Simulation summary

## a-Si21Te79 (at.%)
DFT (r2SCAN) results
remark: a learned potential made the glass
DC dielectric constant: 19.3

## amorphous Si95B5 oxide
r2SCAN with HSE06's shift results
remark: a learned potential made the glass
calculated Tauc gap: 8.22 eV
n(633 nm): 1.462

## a-(HfO2)0.466(Al2O3)0.178(ZrO2)0.307(Lu2O3)0.049
r2SCAN+rVV10 results
remark: a learned potential made the glass
mass density (ρ): 6.851 g/cm^3
tensile modulus: 144 GPa
mean cation coordination number: 5.88
mean bond distance: 2.054 angstrom
energy of formation ΔE_f: -3.57 eV per atom

## a-(B2O3)0.418(SiO2)0.582
r2SCAN+rVV10 results
remark: a learned potential made the glass
mass density (ρ): 1.997 g/cm^3
tensile modulus: 31.4 GPa
mean cation coordination number: 3.40
mean bond distance: 1.487 angstrom
energy of formation ΔE_f: -2.71 eV per atom

## a-As40Se45S15 (at.%)
r2SCAN+D3 results
remark: a learned potential made the glass
per-atom formation energy: -0.0353 eV per atom

## melt-quenched amorphous titanium zirconium niobium oxide (Ti<sub>0.78</sub>Zr<sub>0.16</sub>Nb<sub>0.06</sub>O<sub>2.03</sub>)
r2SCAN with HSE06's shift results
remark: a learned potential made the glass
calculated Tauc gap: 4.01 eV
n(633 nm): 2.401

## a-(SiO2)0.621(B2O3)0.242(BaO)0.137
DFT (r2SCAN) results
remark: a learned potential made the glass
DC dielectric constant: 5.05

## a-In2O3–ZnO–SnO2 (33.3 mol% In2O3, 50.7 mol% ZnO, 16 mol% SnO2)
r2SCAN+rVV10 results
remark: a learned potential made the glass
mass density (ρ): 6.470 g/cm^3
tensile modulus: 109 GPa
mean cation coordination number: 5.13
mean bond distance: 2.094 angstrom
energy of formation ΔE_f: -1.70 eV per atom

## a-(SiO2)0.75(CaO)0.25
r2SCAN with HSE06's shift results
remark: a learned potential made the glass
calculated Tauc gap: 6.59 eV
n(633 nm): 1.548

## amorphous Ga38Sn33In29 oxide
DFT (r2SCAN) results
remark: a learned potential made the glass
DC dielectric constant: 14.1

## amorphous Ge7Te86Se7
r2SCAN with HSE06's shift results
remark: a learned potential made the glass
n(1550 nm): 4.633

## amorphous Sn45In38Zn17 oxide
r2SCAN+rVV10 results
remark: a learned potential made the glass
mass density (ρ): 6.533 g/cm^3
tensile modulus: 109 GPa
mean cation coordination number: 5.50
mean bond distance: 2.090 angstrom
energy of formation ΔE_f: -1.74 eV per atom

## amorphous Al80Si12Y8 oxynitride with 39% N
DFT (r2SCAN) results
remark: a learned potential made the glass
DC dielectric constant: 9.87

## a-Al0.51Si0.28Zr0.14Hf0.07O0.97N0.52
DFT (r2SCAN) results
remark: a learned potential made the glass
DC dielectric constant: 12.0

## a-(SiO2)0.595(Al2O3)0.19(ZrO2)0.214
r2SCAN with HSE06's shift results
remark: a learned potential made the glass
calculated Tauc gap: 5.74 eV
n(633 nm): 1.664

## a-Ga28Ge8Si20Se44 (at.%)
r2SCAN with HSE06's shift results
remark: a learned potential made the glass
n(1550 nm): 2.975

## a-Sb30Te47Se23 (at.%)
r2SCAN with HSE06's shift results
remark: a learned potential made the glass
n(1550 nm): 4.572

## amorphous Si63Sr27P10 oxide
DFT (r2SCAN) results
remark: a learned potential made the glass
DC dielectric constant: 6.60

## amorphous Sn75Al25 oxide
DFT (r2SCAN) results
remark: a learned potential made the glass
DC dielectric constant: 13.0

## a-Si22Te78 (at.%)
r2SCAN+rVV10 results
remark: a learned potential made the glass
mass density (ρ): 4.830 g/cm^3
tensile modulus: 16.4 GPa
mean coordination number (MCN): 2.51
mean bond distance: 2.619 angstrom
energy of formation ΔE_f: 0.0488 eV per atom

## amorphous Ge25Sb25Se50
r2SCAN with HSE06's shift results
remark: a learned potential made the glass; this method failed a lab check: Tauc gap, between like materials
calculated Tauc gap: 0.912 eV

## a-(Ta2O5)0.391(BaO)0.376(Sc2O3)0.113(SiO2)0.12
r2SCAN with HSE06's shift results
remark: a learned potential made the glass
calculated Tauc gap: 5.10 eV
n(633 nm): 1.976

## a-Si0.92Ba0.08O1.08N0.56
r2SCAN with HSE06's shift results
remark: a learned potential made the glass
calculated Tauc gap: 5.36 eV
n(633 nm): 1.667

## amorphous Si55La26Zr19 oxynitride with 35% N
r2SCAN with HSE06's shift results
remark: a learned potential made the glass
calculated Tauc gap: 4.28 eV
n(633 nm): 1.985

## a-(Ta2O5)0.053(TeO2)0.947
r2SCAN with HSE06's shift results
remark: a learned potential made the glass
calculated Tauc gap: 3.67 eV
n(633 nm): 2.221

## a-Ge26Te18Se56 (at.%)
r2SCAN with HSE06's shift results
remark: a learned potential made the glass; this method failed a lab check: Tauc gap, between like materials
calculated Tauc gap: 1.29 eV

## amorphous Si oxynitride with 28% N
DFT (r2SCAN) results
remark: a learned potential made the glass
per-atom formation energy: -2.282 eV per atom

## amorphous Si60Ba40 oxide
DFT (r2SCAN) results
remark: a learned potential made the glass
DC dielectric constant: 9.28

## a-(SiO2)0.549(Al2O3)0.203(B2O3)0.105(MgO)0.144
r2SCAN with HSE06's shift results
remark: a learned potential made the glass
calculated Tauc gap: 6.58 eV
n(633 nm): 1.559

## a-Ge14Se72S14 (at.%)
r2SCAN with HSE06's shift results
remark: a learned potential made the glass; this method failed a lab check: Tauc gap, between like materials
calculated Tauc gap: 1.78 eV

## amorphous Si62Ba38 oxynitride with 36% N
r2SCAN with HSE06's shift results
remark: a learned potential made the glass
calculated Tauc gap: 4.52 eV
n(633 nm): 1.800

## a-(HfO2)0.383(ZrO2)0.383(Al2O3)0.13(Ta2O5)0.105
DFT (r2SCAN) results
remark: a learned potential made the glass
DC dielectric constant: 18.4